Simulation summary

tetragonal Ga4CO4 (space group I-4, tetragonal) by SevenNet-l3i5+D3(BJ) (machine-learned potential) (remark: without LO-TO splitting) -> highest-frequency Γ mode without LO–TO splitting 691 cm-1
CaZr2Ag2 (space group I4/mmm), on the lattice of CaZr2Pt2 by HSE -> calculated band gap 0.00 eV
rhombohedral Ga2NP (space group R3m, rhombohedral), +1% uniaxial strain along [1-100] by HISS -> density of states within about 0.2 eV of the Fermi energy 0.016 states/eV per atom
orthorhombic As2O3 (space group Pnma, orthorhombic) by MN15 -> calculated band gap 5.19 eV; vs lab value: As2O3 (monoclinic, P21/c): band gap 4.0 eV
orthorhombic ScGaAl2N4 (space group Pmm2, orthorhombic), +2% biaxial strain in the (001) plane by HSE -> calculated min. direct gap 3.899 eV
orthorhombic ZnPt2In (space group Pmm2, orthorhombic), +0.5% biaxial strain in the (010) plane by r²SCAN -> cell parameter a 2.916 angstrom, lattice constant b 4.603 angstrom, lattice parameter c 4.804 angstrom, crystal density 14.69 g/cc, mean nearest-neighbour (NN) spacing 2.735 angstrom, shortest In nearest-neighbour distance 2.768 angstrom
Rb2SnCd2Te4 (space group C2/m) by MS0 -> calculated band gap 1.02 eV
hexagonal Zr3CuAl3Ge2 (space group P-62m, hexagonal) by OFR2 (remark: doubtful: the average over energy may be far from the value at the Fermi level itself, and can even change the other way) -> density of states within about 0.2 eV of the Fermi energy 0.306 states/eV per atom